interstitial nitrogen at the coincidence boundary between RuAl(110) and the O-terminated (0001) surface of α-quartz SiO₂, most stable interstitial site, one solute atom per 1.26 nm², matched at 10:6 surface cells, rotated by 0°, SiO₂ strained by 1.1% and -1% by r²SCAN (remark: not checked against measurements; an idealized interface, with no sites tried inside the SiO2; the partner has distorted; may not be fully relaxed; the host has moments that may be an artifact; the interface was relaxed in a higher electronic state) → E_seg relative to a bulk RuAl interstitial site (negative = bound) -1.53 eV